Simulation summary

compound	symmetry	theory	result
CrTiSe2	P-31m	PBEsol+DMFT	maximum dynamically screened moment of a d shell in the paramagnetic state 3.776 μB; largest equal-time local magnetic moment of any d shell 3.963 μB
L21 FeCo2Si	-	PBEsol+DMFT	maximum dynamically screened moment of a d shell in the paramagnetic state 2.519 μB; largest equal-time local magnetic moment of any d shell 2.724 μB
Zn3Rh2PtZr3	P-62m	PBEsol+DMFT	maximum dynamically screened moment of a d shell in the paramagnetic state 0.000 μB; largest equal-time local magnetic moment of any d shell 1.181 μB; QP mass enhancement 1.013
Mn3MoS8	R-3m	PBEsol+DMFT	maximum dynamically screened moment of a d shell in the paramagnetic state 2.965 μB; largest equal-time local magnetic moment of any d shell 3.233 μB
Pt2PdCoN	P4/mmm	PBEsol+DMFT	maximum dynamically screened moment of a d shell in the paramagnetic state 1.342 μB; largest equal-time local magnetic moment of any d shell 1.750 μB; QP mass enhancement 2.327
VNb2Ti	F-43m	PBEsol+DMFT	maximum dynamically screened moment of a d shell in the paramagnetic state 0.930 μB; largest equal-time local magnetic moment of any d shell 2.122 μB; QP mass enhancement 1.443
Nb6InBi	Pm-3	PBEsol+DMFT	maximum dynamically screened moment of a d shell in the paramagnetic state 0.158 μB; largest equal-time local magnetic moment of any d shell 1.745 μB; QP mass enhancement 1.132
MnCs2F5	P4/mmm	PBEsol+DMFT	maximum dynamically screened moment of a d shell in the paramagnetic state 3.918 μB; largest equal-time local magnetic moment of any d shell 3.967 μB